Simulation summary

## Ca3UO6 in R-3, neutral point defect H(i), 40-site supercell
CAM-B3LYP results
remark: doubtful
calculated widest gap near the Fermi level: 5.303 eV

## InAl4P2As3 in I-4m2, point defect Cd(In), 1 out of 5
DFT (r2SCAN) results
remark: doubtful: the moment doesn't fit the electron count, so bands are partly filled on this k-mesh
calculated widest gap near the Fermi level: 1.491 eV
calculated gap between filled and empty levels: 0.000 eV

## Nb2Mo2O11 in R-3m, V substituting for Mo, 1 in 4
r2SCAN+D3(BJ)-ATM results
calculated widest gap near the Fermi level: 2.429 eV
calculated gap between filled and empty levels: 0.000 eV

## KH4F5 in I4_1/a
B3LYP results
calculated widest gap near the Fermi level: 9.878 eV
calculated gap between filled and empty levels: 9.878 eV

## B1 GaN, point defect Cl(N), 1 out of 27
hybrid DFT (HSE06) results
calculated widest gap near the Fermi level: 1.386 eV
experimental value: undoped GaN (hexagonal, P63mc): band gap = 3.44 eV (298 K)

## Cu2CdGeSe4 in Pc, neutral point defect Cu(Ge), 32-site supercell
hybrid DFT (HSE06) results
remark: doubtful: the run may have ended in a false, metastable or unconverged electronic or spin state
calculated widest gap near the Fermi level: 0.629 eV
calculated gap between filled and empty levels: 0.000 eV
experimental value: undoped Cu2CdGeSe4 (stannite, I-42m): band gap = 1.29 eV (300 K, indirect)

## Mo2RuSe4 in P-1
r2SCANh+SOC results
calculated widest gap near the Fermi level: 0.940 eV
calculated gap between filled and empty levels: 0.940 eV
experimental value: Mo2RuSe4 (Chevrel phase, R-3): band gap = 1.3 eV

## willemite-II Si3N4 in I-43d, neutral point defect H(i), 28-site supercell
GFN1-xTB (tight binding) results
calculated widest gap near the Fermi level: 4.193 eV
calculated gap between filled and empty levels: 0.000 eV
experimental value: undoped Si3N4 (amorphous): band gap = 5.0 eV (approximate value)